Compound	Space group	System	Functional	Remark	Result
In-Zn-O in the amorphous phase (In:Zn at. ratio 2:1)	-	In atom (bonded to 4 O; 2.90 Å from the defect) at interstitial H (charge -1; as a hydroxyl; nearest metals Zn at 2.1 Å, Zn at 2.4 Å, In at 2.7 Å, In at 2.8 Å and In at 2.9 Å)	HSE06 on r2SCAN geometries	such values missed their lab check, which had only other elements; a learned potential made the glass; it may ionize in a larger cell; metals trap two of the electrons, and in HSE06 such forms are almost never as stable as charge +1	quadrupole coupling constant C_Q of ¹¹⁵In -370 MHz
vacancy of O at the head-to-tail 90° domain wall on (011) in polar orthorhombic (Pca21) Hf0.5Zr0.5O2	-	a twin that exchanges b and c, by the operation (a,c,b), cations ordered in planes that alternate along a, charge 0, defect at (0.25, 0.75, 0.75) of the non-polar parent's cell, 3-fold O site, one defect per 75 Å² of wall	PBEsol on r2SCAN+rVV10 geometries	not checked against measurements; the wall slides freely from some places	binding energy of the defect to the domain wall, positive for attraction 0.251 eV
elementary step Si2H6* → SiH3SiH2* + H* on O-covered Ru(10-15) with 8.9 preadsorbed O atoms per nm²	-	1.35 nm² cell	rev-vdW-DF2	the search may have missed a lower arrangement of the layer; the barrier may be too low, as DFT didn't follow the whole path	breaking Si-H bond distance at the TS 2.32 Å; rigid-slab imaginary frequency at the first-order saddle point, given as a positive number 232 cm⁻¹; net QTAIM charge on the adsorbate in the transition state 0.40 e; ZPE correction to the forward barrier -0.03 eV
α-cristobalite SiO2(101) with 4.9 single silanols per nm²	-	reaction O-Ti(OEt)3* + H2O → O-Ti(OH)(OEt)2* + EtOH (co-reactant's ligand exchange; following O-H* + Ti(OEt)4 → O-Ti(OEt)3* + EtOH; the grafted Ti is bonded to one O of the surface), 1.63 nm² cell	transition-state theory on RPBE//r2SCAN+rVV10	r2SCAN+rVV10 missed its lab check on barriers	log10 of the reaction rate per free site (s⁻¹) from the gas phase at 1 Torr and 100 °C -1.2; log10 of the reaction rate per free site (s⁻¹) from the gas phase at 1 Torr and 200 °C -0.7; log10 of the reaction rate per free site (s⁻¹) from the gas phase at 1 Torr and 300 °C -0.3; log10 of the reaction rate per free site (s⁻¹) from the gas phase at 1 Torr and 400 °C 0.0; log10 k for the surface reaction of the adsorbed reactant (k in s⁻¹, 100 °C) 7.2; log10 k for the surface reaction of the adsorbed reactant (k in s⁻¹, 200 °C) 8.3
TiRu	Pm-3m	sodium-for-ruthenium substitution (NaRu), rich limits set by the pure elements or spontaneous vacancies, ignoring other compounds	RPBE on r2SCAN geometries	not checked against measurements	heat of solution of bulk sodium at the Ru-rich limit 4.05 eV; heat of solution of bulk sodium at the Ti-rich limit 2.57 eV
(0001) surface of α-Al2O3, hydroxylated with 15.3 bridging OH per nm²	-	reaction O-AlMe(OiPr)* + O → O-AlMe(OCMe2)* + OH (hydrogen abstraction by a radical; following O-H* + AlMe2(OiPr) → O-AlMe(OiPr)* + CH4; the grafted Al is bonded to one O and one OH of the surface), 1.37 nm² cell	RPBE//r2SCAN+rVV10	not checked against measurements; other bonds change too	net energy change from isolated reactants to isolated products -0.66 eV
amorphous In-Ga-Zn-O (In:Ga:Zn = 1:2:1)	-	O atom (bonded to 1 In and 3 Ga at 1.88 to 2.38 Å), defect-free, quenched sample 7	r2SCAN meta-GGA	such values missed their lab check; a learned potential made the glass	¹⁷O quadrupolar coupling constant C_Q 2.20 MHz; asymmetry ηQ of the quadrupole coupling tensor 0.24
monoclinic HfO2	P21/c	In on Hf's site next to In on Hf's site, in its lowest form at each charge	DD-r2SCAN	the pair may not be bound; not checked against measurements	V_rel (q = -2, EF = VBM) 8.6 Å^3; charge-state -2 relaxation volume, Fermi level pinned to the conduction band edge 6.1 Å^3; formation energy shift per percent of tensile biaxial (001) strain, q = -2, at EF = EV -147 meV/%; strain derivative of the defect formation energy under uniaxial tension along [100], charge state -2, Fermi level at the VBM -125 meV/%
GaN(10-10) with 2.0 × 10¹⁴ HF cm⁻² adsorbed, terminated by one F on each top Ga and one H on each top N	-	reaction HF(g) → HF(surface, split or whole), 0.99 nm² cell	RPBE//r2SCAN+rVV10	not checked against measurements	average reaction energy from zero to this coverage -0.19 eV; mean energy of reaction for raising the coverage from 1.0 per nm² to this value -0.19 eV
pristine MgO(100)	-	C atom (in C4F5; bonded to 2 F and C) of reacted hexafluorobutadiene (split into C4F5 (on Mg and O) and F (on Mg)), coverage 0.71 per nm²	r2SCAN on r2SCAN+rVV10 geometries	other products may be lower; less sure, as electrons probably drifted into a level that the hole pulls down	C Bader charge (core-hole state, incl. hole charge) 0.27 e; increase in the adsorbate's Bader electron population with the core hole (an overestimate of the charge transfer) 0.20
the aqueous cleavage of the In-O bond of InF2(H2O)-OIn(OH)2(H2O) (a cluster model of In2O3) by H2O2 (keeping its O-O bond)	-	3 further explicit waters, etchant at 1 mol/L, a path on which the metal first binds the new group	ωB97M-V/SMD//B3LYP-D4	this method missed its lab check; includes the metal's uptake of water; the metal may hold too few waters; forms with a further bridge, which can be much lower, were left out	Gibbs free energy of association of the separated reactants into the reactant complex at 25 °C -70.3 kJ/mol; ΔG of TS1 for In-O bond formation at 25 °C with respect to the separate reactants -45.9 kJ/mol; G_rel of the 1st intermediate (intact bond, new metal-bound group other than H2O, T = 25 °C, referenced to separated reactants) -65.7 kJ/mol; second-intermediate free energy referenced to the free reactants (bond not yet broken, entering group other than water bonded to the metal, 25 °C) -66.1 kJ/mol; ΔG of the product complex vs. separated reactants (25 °C) -42.8 kJ/mol
β-Ga2O3	C2/m	nitrogen-vacancy pair (NO–VO), on the O site with 4 Ga neighbours at a mean 2.01 Å and the O site with 3 Ga neighbours at a mean 1.87 Å, net spin 0 μB at charge +3 and 1 μB at charge +2	DD-r2SCAN	a lower electronic state was found; the pair isn't bound at some charges; such values missed their lab check	Franck–Condon energy EFC in final charge state +3, from the ground-state geometry of initial charge state +2 2.41 eV; dimensionless Huang–Rhys coupling constant S for the defect relaxing in charge state +3 from its charge +2 geometry 33; energy of the effective phonon mode at charge +3, 1D configuration coordinate for the +3/+2 transition 73 meV; energy of the effective phonon mode at charge +2, 1D configuration coordinate for the +3/+2 transition 35 meV
Pt(PF3) adsorbed on Pt(111)	-	-	r2SCAN+rVV10//rev-vdW-DF2	the same calculation in rev-vdW-DF2 missed its lab check	formation energy ΔEf with respect to solid platinum and gaseous HF, PH3 and H2 -2.61 eV
m-ZrO2	-	lanthanum-lanthanum pair (LaZr–LaZr), charge -1, spin 1/2, about C1 symmetry, nucleus: Zr with 7 O at 2.05 to 2.27 Å, 2.18 Å from the atom with the most spin	HSE06 hybrid DFT	this charge is never the stable one; the isotropic part is numerically unsure by about 3 MHz; the isotropic part lacks core polarization	⁹¹Zr Fermi contact term A_iso 10.7 MHz
the aqueous oxidation of the Si-Si bond of Si(OH)3-SiH2SiH3 (a cluster model of silicon) by peracetic acid	-	3 further explicit waters, etchant at 1 mol/L, multistep oxidation	r2SCAN-D4/SMD//B3LYP-D4	this method missed its lab check; the change with temperature is unreliable	log10 of the per-bond transition state theory rate in s⁻¹ at 80 °C in 1 M etchant 2.9
Si-N bond-breaking reaction in wet etching of silicon nitride by aqueous HF plus H3O⁺ (cluster model Si(NH2)(OH)2-N(SiH3)2)	-	3 further explicit waters, etchant at 1 mol/L, its parts already together, associative path	LC-ωPBE-D3(BJ)/SMD//B3LYP-D4	this method missed its lab check	Gibbs free energy of association of the separated reactants into the reactant complex at 25 °C -19.0 kJ/mol
adsorbed Al(CH3)2Cl splitting into adsorbed Al(CH3)Cl and adsorbed CH3 on the Al-terminated (100) facet of RuAl, precovered with 6.5 CH3 nm⁻²	-	1.07 nm² cell	r2SCAN+rVV10//rev-vdW-DF2	the same calculation in rev-vdW-DF2 missed its lab check on clean surfaces' barriers; the saddle has no imaginary mode on a rigid slab; the layer rearranges into a higher form than its reference, and a lower one may exist; it binds differently on the clean surface	ETS(covered) − ETS(clean), both relative to the gas phase 1.41 eV
a shorted capacitor of polar (Pca21) Hf0.5Zr0.5O2 (111) between Pt(111) electrodes	-	6 cation planes thick, ordered alloy, fcc Pt strained to fit the film, abrupt single-domain model, polarization counted from cubic fluorite, with 1/2 O removed for each outermost cation at its top interface, polarized toward the top interface	TASK on r2SCAN+rVV10 geometries	not checked against measurements; an electrode reconstructed; an electrode reconstructed in the reference capacitor	shift in the top-electrode electron injection barrier, referenced to the stoichiometric interface -0.30 eV
single Zr adatom at a type-A step edge (square microfacet) of Os(0001)	-	-	transition-state theory on r2SCAN+rVV10	this method missed its lab check on barriers	k_terrace per path for hopping (T = 25 °C) 690000 s⁻¹; k_terrace per path for hopping (T = 100 °C) 1.4e+07 s⁻¹; k_terrace per path for hopping (T = 250 °C) 4.6e+08 s⁻¹; k_terrace per path for hopping (T = 400 °C) 3.2e+09 s⁻¹
cubic diamond (C)	-	calcium on a lattice site (CaC), neutral, 1e20 defects/cm³	r2SCAN + T-matrix and Boltzmann transport	this method missed its lab check; rough, as its electronic state depends on the k-points; sensitive to a small gap between the defect's levels	lattice thermal conductivity at 300 K with defect scattering from the mass difference only 808 W/(m K); κ_lat at 300 K with the defect modeled as a pure force-constant perturbation 574 W/(m K)
CoSi	P213	free-standing 0.62 nm thick (110) film, 12 atomic layers, both faces Si-terminated and cut 0.58 Å above the next Co/Si layer, with 3.7 Cl atoms/nm² adsorbed in an ordered layer on the top face, 300 K, current along [001]	r2SCAN meta-GGA	not checked against measurements; magnetic here, unlike the bulk, perhaps spuriously; functionals differ widely on its moments; very sensitive to the Fermi level	conductance per unit width in the ballistic limit 1.01 G₀/nm; ballistic conductance per unit cross-sectional area 0.126 ×10¹⁵ S/m²; bulk-normalized ballistic conductance per area 1.92; ratio of electrical conductivity to that of the bulk for a common constant relaxation time 2.76; ratio of majority-spin to total ballistic conductance 67 %; G_bal/G_bal,clean along the same crystal direction 0.573
zinc blende GaP	F-43m	boron interstitial (B_{i}), in the lowest form on its migration path	r2SCAN meta-GGA	a rival form or path lies close; not checked against measurements	V_rel (q = -1, EF = VBM) 10.8 Å^3; charge-state -1 relaxation volume, Fermi level pinned to the conduction band edge 13.8 Å^3
AlIr	Pm-3m	vacancy-mediated palladium diffusion, on Al's site, paired with a vacancy of Al	optB86b-vdW on r2SCAN geometries	not checked against measurements; may not be converged with the cell's size	impurity–vacancy binding energy (positive if attractive) -0.34 eV
nucleophilic cleavage by F⁻ of the Si–N bond in the SiF3-N(SiH3)2 cluster model of Si3N4 in aqueous media	-	1 further explicit water, etchant at 1 mol/L, associative path	ωB97M-V/SMD//B3LYP-D4	this method missed its lab check; with so few waters the separated reactants lie too high, so the etchant seems too reactive	ΔE_elec of the adduct intermediate Int3 vs. separated reactants -134.4 kJ/mol; electronic energy change from the isolated reactants to the fourth TS (cleavage of the silicon–nitrogen bond) -130.3 kJ/mol; electronic energy of the product complex relative to the isolated reactants -145.2 kJ/mol